DFT results

Formula & Space group & Method & Remark & Result \\
\hline
BaLaAlOsSiO3 & P4/nmm & r²SCAN & - & E$_f$ -2.4 eV per atom \\
Zr$_2$GaNS$_2$ & P$\bar{3}$m1 & r²SCAN & - & D$_{calc}$ 5.32 g/cc; energy relative to the most stable decomposition products 199 meV per atom; E$_{coh}$ 5.56 eV per atom; density of states at the Fermi level 0.14 per eV per atom \\
Mn4Sc3HfTi8O24 & R3 & r²SCAN & - & D$_{calc}$ 4.94 g/cc; energy relative to the most stable decomposition products 58 meV per atom; E$_{coh}$ 6.53 eV per atom; density of states at the Fermi level 0.20 per eV per atom \\
La4ScAu2Bi & I4/mcm & r2SCAN+rVV10 & the magnetic order is undecided & net magnetization 0.1 μB/atom \\
MoHg$_3$Na$_2$K$_2$S$_8$ & P2 & r2SCAN+rVV10 & - & volume per atom 25 Å^3/atom \\
Cs2SrSiO4 & P21/m & r²SCAN & - & D$_{calc}$ 4.67 g/cc; energy relative to the most stable decomposition products -13 meV per atom; E$_{coh}$ 5.06 eV per atom \\
ReK$_2$O$_4$ & I4/mmm & r²SCAN & - & shear modulus G 42 GPa; E-modulus 107 GPa \\
InCs$_2$O$_2$ & Ibam & r2SCAN+rVV10 & - & E$_f$ -1.2 eV per atom \\